First-principles data

AlTaO₄ [C2/m, no. 12] / hybrid DFT (HSE06) / calculated electronic band gap: 5.75 eV